* hexagonal GeNbTi [P-62m]: DFT-PBEsol density of states within about 0.2 eV of the Fermi energy 0.755 states/eV per atom, Voigt–Reuss–Hill shear modulus 84.56 GPa, E_VRH 218.1 GPa, C11 279.3 GPa, C12 114.8 GPa, C13 130.8 GPa
* CrB-type vanadium monoboride [Cmcm]: vdW-DF3-opt2 density of states within about 0.2 eV of the Fermi energy 0.309 states/eV per atom, mean carrier speed at the Fermi energy 3.967 10⁵ m/s
* C54 titanium digermanide [Fddd], +1% biaxial strain in the (100) plane: DFT-HSE06 density of states within about 0.2 eV of the Fermi energy 0.284 states/eV per atom, energy difference ΔE with respect to the unstrained lattice 3.157 meV atom⁻¹, mean in-plane stress σ∥ (positive = tensile) 3.002 GPa
* tetragonal CGaHfSc2 [P4/mmm]: DFT-r2SCAN density of states within about 0.2 eV of the Fermi energy 0.364 states/eV per atom, direction-averaged ωp 3.272 eV, ab-plane unscreened plasma frequency 3.102 eV, intraband plasma energy for polarisation parallel to the c axis 3.586 eV, (ρλ)_avg over directions 20.57 10⁻¹⁶ Ω m², resistivity–mean free path product in the basal plane 22.87 10⁻¹⁶ Ω m²
* CaAg2Ga3 [P6/mmm]: DFT-r2SCAN density of states within about 0.2 eV of the Fermi energy 0.253 states/eV per atom
* hexagonal LaNiSb [P6_3/mmc]: WC density of states within about 0.2 eV of the Fermi energy 0.527 states/eV per atom
* Pb5C4Ge [I-4m2], +1% biaxial strain in the (001) plane: OFR2 density of states within about 0.2 eV of the Fermi energy 0.148 states/eV per atom
* tetragonal Cd2Sn2Sr [I4/mmm], on the lattice of SrCd2Ge2: PBEsol+D3 density of states within about 0.2 eV of the Fermi energy 0.395 states/eV per atom